DFT results

Hf3TaPb2B6 [P3m1] by r2SCAN -> density ρ 11.84 g cm⁻³, crystal binding energy relative to isolated atoms 6.52 eV per atom, electronic DOS g(EF) 0.266 per eV per atom
Hf8PdZn2Tl2 [I4/mmm] by r2SCAN -> density ρ 12.68 g cm⁻³, energy relative to competing phases 36 meV/atom, crystal binding energy relative to isolated atoms 4.96 eV per atom, electronic DOS g(EF) 0.60 per eV per atom
germanium [P4̄m2] by r²SCAN+rVV10 -> density ρ 5.41 g cm⁻³, crystal binding energy relative to isolated atoms 3.91 eV per atom, electronic DOS g(EF) 0.288 per eV per atom; vs experimental value: Ge (Fd-3m): density 5.33 g/cm³ (300 K), cohesive energy 3.88 eV per atom (sublimation energy)
Zr₃C [R3̄m] by r2SCAN -> density ρ 6.28 g cm⁻³, energy relative to competing phases 82 meV/atom, crystal binding energy relative to isolated atoms 6.64 eV per atom, electronic DOS g(EF) 0.86 per eV per atom
PtGa [P4/mmm] by r2SCAN -> density ρ 14.76 g cm⁻³, crystal binding energy relative to isolated atoms 4.77 eV per atom, electronic DOS g(EF) 0.266 per eV per atom
K₂SbAsF₁₀ [P1̄] by r²SCAN+rVV10 -> density ρ 3.57 g cm⁻³, energy relative to competing phases 23 meV/atom, crystal binding energy relative to isolated atoms 3.89 eV per atom
CdZnSeS [Pca2₁] by r²SCAN+rVV10 -> density ρ 5.07 g cm⁻³, energy relative to competing phases 35 meV/atom, crystal binding energy relative to isolated atoms 3.01 eV per atom
SrGdO₂F [Pnma] by r2SCAN -> density ρ 6.00 g cm⁻³, energy relative to competing phases 132 meV/atom, crystal binding energy relative to isolated atoms 6.07 eV per atom
Ir3AuSn4 [P21/c] by r2SCAN -> density ρ 12.89 g cm⁻³, energy relative to competing phases 6 meV/atom, crystal binding energy relative to isolated atoms 4.96 eV per atom, electronic DOS g(EF) 0.35 per eV per atom
K₂PdAs₂ [Cmcm] by r²SCAN+rVV10 -> density ρ 4.25 g cm⁻³, energy relative to competing phases 183 meV/atom, crystal binding energy relative to isolated atoms 2.91 eV per atom, electronic DOS g(EF) 0.63 per eV per atom
MgAlSbTe [P3m1] by r²SCAN+rVV10 -> density ρ 4.00 g cm⁻³, energy relative to competing phases 57 meV/atom, crystal binding energy relative to isolated atoms 3.29 eV per atom
Hf₂AuC [Cmcm] by r2SCAN -> density ρ 14.65 g cm⁻³, energy relative to competing phases 5 meV/atom, crystal binding energy relative to isolated atoms 6.78 eV per atom, electronic DOS g(EF) 0.50 per eV per atom